Simulation summary

MS-PBEl predicts that SrIrRhO6 (P312) has a net magnetic moment μ of 0.05 μ_B/atom.